Simulation summary

According to mBJ, BiCdK (P4/nmm) (remark: doubtful: the gap is so narrow that the bands may be inverted) has a hole effective mass (harmonic mean over directions) of 0.213 m_e.

According to r2SCAN, chalcopyrite LGSe has a hole effective mass (harmonic mean over directions) of 0.484 m_e.

At the LAK level, zinc-blende ZnTe (-2.4% biaxial strain in the (001) plane) shows a hole effective mass (harmonic mean over directions) of 0.237 m_e, an E_strain of 9.810 meV/atom and an average in-plane normal stress (+ tensile, − compressive) of -1.732 GPa. In the lab, unstrained ZnTe (zinc blende, F-43m) shows a hole mass of 0.6 m_e (single value).

At the optB86b-vdW level, 2H-SnS2 (P-3m1) (-1% biaxial strain in the (0001) plane) shows a hole effective mass (harmonic mean over directions) of 0.943 m_e, an E_strain of 2.206 meV/atom and an average in-plane normal stress (+ tensile, − compressive) of -1.486 GPa.

According to LDA, brucite-type H2CdO2 (-0.8% biaxial strain in the (0001) plane) has a hole effective mass (harmonic mean over directions) of 1.033 m_e, an E_strain of 0.768 meV/atom and an average in-plane normal stress (+ tensile, − compressive) of -1.354 GPa.

At the GLLB-SC level, NaInO2 (sodium indate) (R-3m) (remark: doubtful) shows a hole effective mass (harmonic mean over directions) of 1.757 m_e.

At the PBEsol level, wurtzite AlP (P63mc) shows a hole effective mass (harmonic mean over directions) of 0.439 m_e.

According to PBE, KI (potassium iodide) (Fm-3m) has a hole effective mass (harmonic mean over directions) of 1.128 m_e.

According to optB88-vdW, Ga2InN3 (I-4m2) has a hole effective mass (harmonic mean over directions) of 0.174 m_e.

According to r2SCAN, ZnMgO2 (P4/mmm) has a hole effective mass (harmonic mean over directions) of 0.765 m_e.

According to PBEsol, MgNaAs (P4/nmm) (remark: doubtful) has a hole effective mass (harmonic mean over directions) of 0.254 m_e.

According to WC, K2PdBr4 (potassium tetrabromopalladate) (P4/mmm) (+3% uniaxial strain along [001]) (remark: doubtful) has a hole effective mass (harmonic mean over directions) of 3.622 m_e.

According to PBE, 3C-SiC (F-43m) (-2% uniaxial strain along [001]) has a hole effective mass (harmonic mean over directions) of 0.492 m_e, an E_strain of 4.154 meV/atom and a uniaxial stress (tension positive) of -6.256 GPa. Experiment gives unstrained SiC (3C, F-43m) a hole mass of 0.45 m_e.

According to PBEsol, LiBGeO4 (I-4) (+1.6% biaxial strain in the (001) plane) (remark: doubtful) has a hole effective mass (harmonic mean over directions) of 4.185 m_e.

According to PBE, rock-salt CaSe (Fm-3m) has a hole effective mass (harmonic mean over directions) of 0.402 m_e.

At the PBEsol level, antifluorite lithium selenide shows a hole effective mass (harmonic mean over directions) of 0.563 m_e.

At the LDA level, AlScN2 (P4/mmm) (-1% uniaxial strain along [110]) shows a hole effective mass (harmonic mean over directions) of 0.257 m_e.

At the PBEsol level, zinc-blende boron phosphide (+0.8% uniaxial strain along [001]) shows a hole effective mass (harmonic mean over directions) of 0.279 m_e, a Hill shear modulus of 162.1 GPa, a Young's modulus (Voigt–Reuss–Hill average) of 367.0 GPa, an E_strain of 0.715 meV/atom and a uniaxial stress (tension positive) of 2.529 GPa. Measurements on unstrained BP (F-43m) find a shear modulus of 136 GPa and a Young's modulus of 324 GPa.

At the PBE level, dolomite MgCaC2O6 (-1% biaxial strain in the (0001) plane) (remark: doubtful) shows a hole effective mass (harmonic mean over directions) of 3.686 m_e.

According to LDA, ilmenite-type magnesium metagermanate (at 12 GPa) has a hole effective mass (harmonic mean over directions) of 1.939 m_e.

At the PBEsol level, CaAgTeF (P4/nmm) (remark: doubtful) shows a hole effective mass (harmonic mean over directions) of 0.414 m_e.

At the r2SCAN level, GaAlP2 (R3m) (on the lattice of GaAlAs2) shows a hole effective mass (harmonic mean over directions) of 0.244 m_e.

At the PBE+SOC level, rock-salt KBr (Fm-3m) shows a hole effective mass (harmonic mean over directions) of 1.254 m_e.

According to TPSS, NaSbF6 (sodium hexafluoroantimonate(V)) (Fm-3m) (+3% uniaxial strain along [111]) (remark: doubtful) has a hole effective mass (harmonic mean over directions) of 5.628 m_e.